Calculated properties

We ran HSE06 on a substitutional zinc impurity at the magnesium site in tetragonal MgHfN<sub>2</sub> (I4<sub>1</sub>/amd, tetragonal) (1 in every 8 substituted) (remark: doubtful: it includes the strain energy of another functional's geometry) and found that its substitution energy E<sub>sub</sub> is 2.20 eV.
We ran HSE06 on Sr substituting for Ba (10-fold site) in Ba2CdS3 (Pnma) (1 in 16) (remark: doubtful: it includes the strain energy of another functional's geometry) and found that its substitution energy E<sub>sub</sub> is 0.31 eV.
We ran vdW-DF on a substitutional hafnium impurity at the scandium site in cubic Sc<sub>2</sub>IrAl (Fm-3m, cubic) (1 in every 16 substituted) (remark: doubtful: it includes the strain energy of another functional's geometry) and found that its substitution energy E<sub>sub</sub> is 0.32 eV.
When In substituting for Zn in Sr2Zn2Sb2O (P63/mmc) (1 in 12) is calculated with HSE06 (remark: doubtful: it includes the strain energy of another functional's geometry), the substitution energy E<sub>sub</sub> is 1.39 eV.
We ran SCAN+rVV10 on a substitutional indium impurity at the iron site (15-fold site) in eta-Fe<sub>5</sub>Si<sub>3</sub> (1 in every 20 substituted) (remark: doubtful: it includes the strain energy of another functional's geometry) and found that its substitution energy E<sub>sub</sub> is 1.81 eV.
We ran r2SCAN+rVV10 on a substitutional lithium impurity at the magnesium site (site 1 of 2) in tetragonal Mg<sub>3</sub>HfAu<sub>4</sub> (P4/mmm, tetragonal) (1 in every 12 substituted) and found that its substitution energy E<sub>sub</sub> is 0.19 eV.
When a substitutional arsenic impurity at the sulfur site (site 2 of 4) in hexagonal SnW<sub>2</sub>MoS<sub>8</sub> (P-6m2, hexagonal) (1 in every 24 substituted) is calculated with PET-OMAD-S+D3(BJ) (machine-learned potential), the substitution energy E<sub>sub</sub> is 1.72 eV.
We ran PET-OMat-S+D3(BJ) (machine-learned potential) on a substitutional tantalum impurity at the calcium site in fluorite CaF<sub>2</sub> (1 in every 8 substituted) and found that its substitution energy E<sub>sub</sub> is 8.91 eV.